Calculations on one N2 molecule in vitreous Y₂O₃ (at one cell's bottleneck, in a ring of 4 Y and 4 O atoms, centred 1.6 Å from the nearest atom of the undisturbed glass, closest contact N to O 2.19 Å, at the transition state) with r2SCAN+rVV10 (remark: a learned potential made the glass; bonds of the glass change; the gas is partly an ion, which semilocal DFT favours; a lower path may be missing) yield a harmonic wavenumber of the guest with the glass held still (highest mode) of 2150 cm-1, a harmonic wavenumber of the guest with the glass held still (2nd highest mode) of 470 cm-1, a harmonic wavenumber of the guest with the glass held still (3rd highest mode) of 440 cm-1, a harmonic wavenumber of the guest with the glass held still (4th highest mode) of 270 cm-1 and a harmonic wavenumber of the guest with the glass held still (5th highest mode) of 220 cm-1.

Calculations on one Kr atom in vitreous HfAl₂O₅ (at one cell's bottleneck, in a ring of 1 Al, 4 Hf and 5 O atoms, centred 1.61 Å from the nearest atom of the undisturbed glass, closest contact Kr to Al 2.43 Å, at the transition state) with r2SCAN+rVV10 (remark: a learned potential made the glass; bonds of the glass change; a lower path may be missing) yield a harmonic wavenumber of the guest with the glass held still (highest mode) of 260 cm-1 and a harmonic wavenumber of the guest with the glass held still (2nd highest mode) of 190 cm-1.

With r2SCAN+rVV10, we obtain for one N2 molecule in BSG dielectric containing four boron atoms per 15 silicon atoms (represented by Si₃₀B₈O₇₂) (at rest in the lowest-energy site of one cell, centered 3.21 Å from the nearest atom of the pristine glass, shortest contact N–B 3.11 Å) (remark: the glass is a bond-switching model) a harmonic wavenumber of the guest with the glass held still (highest mode) of 2500 cm-1, a harmonic wavenumber of the guest with the glass held still (2nd highest mode) of 90 cm-1, a harmonic wavenumber of the guest with the glass held still (3rd highest mode) of 80 cm-1, a harmonic wavenumber of the guest with the glass held still (4th highest mode) of 70 cm-1 and a harmonic wavenumber of the guest with the glass held still (5th highest mode) of 50 cm-1.

With r2SCAN+rVV10, we obtain for one NH3 molecule in amorphous SiOₓ with x = 1.5 (modelled as Si44O66) (at one cell's bottleneck, in a ring of 8 Si and 7 O atoms, centred 1.72 Å from the nearest atom of the undisturbed glass, closest contact H to O 1.90 Å, at the transition state) (remark: the glass is a bond-switching model; for the intact gas, which may also react with the glass) a harmonic wavenumber of the guest with the glass held still (highest mode) of 3520 cm-1, a harmonic wavenumber of the guest with the glass held still (2nd highest mode) of 3470 cm-1, a harmonic wavenumber of the guest with the glass held still (3rd highest mode) of 3390 cm-1, a harmonic wavenumber of the guest with the glass held still (4th highest mode) of 1630 cm-1, a harmonic wavenumber of the guest with the glass held still (5th highest mode) of 1600 cm-1 and a harmonic wavenumber of the guest with the glass held still (6th highest mode) of 1330 cm-1.

Calculations on one N2 molecule in vitreous GeSe (at rest in the lowest-energy site of one cell, centered 2.22 Å from the nearest atom of the pristine glass, shortest contact N–Ge 2.95 Å) with r2SCAN+rVV10 (remark: a learned potential made the glass; bonds of the glass change) yield a harmonic wavenumber of the guest with the glass held still (highest mode) of 2430 cm-1, a harmonic wavenumber of the guest with the glass held still (2nd highest mode) of 190 cm-1, a harmonic wavenumber of the guest with the glass held still (3rd highest mode) of 170 cm-1, a harmonic wavenumber of the guest with the glass held still (4th highest mode) of 120 cm-1, a harmonic wavenumber of the guest with the glass held still (5th highest mode) of 100 cm-1 and a harmonic wavenumber of the guest with the glass held still (6th highest mode) of 70 cm-1.

Calculations on one triplet O2 molecule in vitreous SnO₂ (at one cell's bottleneck, in a ring of 5 Sn and 5 O atoms, centred 1.64 Å from the nearest atom of the undisturbed glass, closest contact O to O 2.04 Å, at the transition state) with r2SCAN+rVV10 (remark: a learned potential made the glass; the search can miss sites where the gas takes an electron or reacts; the gas is partly an ion, which semilocal DFT favours; some of the gas's spin passes to the glass; a lower path may be missing) yield a harmonic wavenumber of the guest with the glass held still (highest mode) of 1100 cm-1, a harmonic wavenumber of the guest with the glass held still (2nd highest mode) of 500 cm-1, a harmonic wavenumber of the guest with the glass held still (3rd highest mode) of 410 cm-1, a harmonic wavenumber of the guest with the glass held still (4th highest mode) of 320 cm-1 and a harmonic wavenumber of the guest with the glass held still (5th highest mode) of 270 cm-1.

Calculations on one Xe atom in amorphous TiSi2O6 (at one cell's lowest site, centred 3.02 Å from the nearest atom of the undisturbed glass, closest contact Xe to O 3.22 Å, at rest) with r2SCAN+rVV10 (remark: a learned potential made the glass) yield a harmonic wavenumber of the guest with the glass held still (highest mode) of 80 cm-1, a harmonic wavenumber of the guest with the glass held still (2nd highest mode) of 50 cm-1 and a harmonic wavenumber of the guest with the glass held still (3rd highest mode) of 40 cm-1.

With r2SCAN+rVV10, we obtain for one Ar atom in vitreous La₂Si₂O₇ (at one cell's bottleneck, in a ring of 3 La, 2 Si and 5 O atoms, centred 1.73 Å from the nearest atom of the undisturbed glass, closest contact Ar to La 2.68 Å, at the transition state) (remark: a learned potential made the glass; bonds of the glass change; one of the path's saddles is unconfirmed, so the barrier may be too low) a harmonic wavenumber of the guest with the glass held still (highest mode) of 320 cm-1 and a harmonic wavenumber of the guest with the glass held still (2nd highest mode) of 170 cm-1.

With r2SCAN+rVV10, we obtain for one NO molecule in low-k organosilicate glass (SiCOH) with a 1:1 CH3:Si ratio (Si₂₂C₂₂O₃₃H₆₆ supercell) (transition state at a single cell's bottleneck: centre to nearest atom of the empty glass 2.22 Å, shortest guest–glass separation O···H 2.39 Å) (remark: the glass is a bond-switching model; the search can miss sites where the gas takes an electron or reacts; the gas only turns or shifts at the saddle; the barrier is only a lower bound for its path; a lower path may be missing) a harmonic wavenumber of the guest with the glass held still (highest mode) of 1970 cm-1, a harmonic wavenumber of the guest with the glass held still (2nd highest mode) of 190 cm-1, a harmonic wavenumber of the guest with the glass held still (3rd highest mode) of 130 cm-1, a harmonic wavenumber of the guest with the glass held still (4th highest mode) of 110 cm-1 and a harmonic wavenumber of the guest with the glass held still (5th highest mode) of 90 cm-1.

Calculations on one N2 molecule in amorphous Si₄₀O₇₀ cell representing SiOₓ at x = 1.75 (at rest in the lowest-energy site of one cell, centered 3.05 Å from the nearest atom of the pristine glass, shortest contact N–O 3.08 Å) with r2SCAN+rVV10 (remark: the glass is a bond-switching model) yield a harmonic wavenumber of the guest with the glass held still (highest mode) of 2490 cm-1, a harmonic wavenumber of the guest with the glass held still (2nd highest mode) of 110 cm-1, a harmonic wavenumber of the guest with the glass held still (3rd highest mode) of 100 cm-1, a harmonic wavenumber of the guest with the glass held still (4th highest mode) of 90 cm-1 and a harmonic wavenumber of the guest with the glass held still (5th highest mode) of 50 cm-1.

Calculations on one H2O molecule in vitreous ZrSiO₄ (at rest in the lowest-energy site of one cell, centered 2.42 Å from the nearest atom of the pristine glass, shortest contact H–O 1.60 Å) with r2SCAN+rVV10 (remark: a learned potential made the glass; bonds of the glass change; for the intact gas, which may also react with the glass) yield a harmonic wavenumber of the guest with the glass held still (highest mode) of 3500 cm-1, a harmonic wavenumber of the guest with the glass held still (2nd highest mode) of 2950 cm-1, a harmonic wavenumber of the guest with the glass held still (3rd highest mode) of 1610 cm-1, a harmonic wavenumber of the guest with the glass held still (4th highest mode) of 990 cm-1, a harmonic wavenumber of the guest with the glass held still (5th highest mode) of 820 cm-1 and a harmonic wavenumber of the guest with the glass held still (6th highest mode) of 610 cm-1.

Calculations on one Kr atom in amorphous Zr2Al2O7 (at one cell's bottleneck, centred 1.01 Å from the nearest atom of the undisturbed glass, closest contact Kr to O 2.64 Å, at the transition state) with r2SCAN+rVV10 (remark: a learned potential made the glass; bonds of the glass change; the gas only turns or shifts at the saddle; the barrier is only a lower bound for its path; a lower path may be missing) yield a harmonic wavenumber of the guest with the glass held still (highest mode) of 190 cm-1 and a harmonic wavenumber of the guest with the glass held still (2nd highest mode) of 180 cm-1.

With r2SCAN+rVV10, we obtain for one He atom in vitreous In₂O₃ (at rest in the lowest-energy site of one cell, centered 2.41 Å from the nearest atom of the pristine glass, shortest contact He–O 2.50 Å) (remark: a learned potential made the glass) a harmonic wavenumber of the guest with the glass held still (highest mode) of 350 cm-1, a harmonic wavenumber of the guest with the glass held still (2nd highest mode) of 250 cm-1 and a harmonic wavenumber of the guest with the glass held still (3rd highest mode) of 110 cm-1.

Calculations on one Kr atom in vitreous GeS₂ (transition state at a single cell's bottleneck: centre to nearest atom of the empty glass 2.36 Å, shortest guest–glass separation Kr···S 3.19 Å) with r2SCAN+rVV10 (remark: a learned potential made the glass; what the saddle joins is unconfirmed; the barrier is only a lower bound for its path) yield a harmonic wavenumber of the guest with the glass held still (highest mode) of 120 cm-1 and a harmonic wavenumber of the guest with the glass held still (2nd highest mode) of 60 cm-1.